- Sn3La2Li2Se10 (I4/mmm, No. 139), pressurized to 4 GPa: GGA-PBEsol mean atomic volume 22.1 Å³/atom
- MgTe (Fm-3m), started as rocksalt: AM05 calculated bandgap energy 0.42 eV; vs experiment: MgTe (phase not stated): band gap 3.5 eV (approximate)